DFT results

clean monoclinic HfO2(-111) surface, surface O atom (bonded to 2 Hf, and to Zr of the adsorbate; 0.1 Å above the adsorbate-free surface's top heavy atom) beside the adsorbed product of the step ZrCp(NMe2)3 → Zr(C5H5)(NMe2)2* + NMe2*, coverage 0.76 per nm² | HSE06 ΔSCF on r2SCAN+rVV10 geometries (remark: its lab check passed, but had no case like this; the product may have lower forms) | O 1s binding energy (referenced to the vacuum level of the adsorbate-free surface, calibrated to one measured line) 535.32 eV | O 1s relative binding energy (substrate line set to zero) -0.16 eV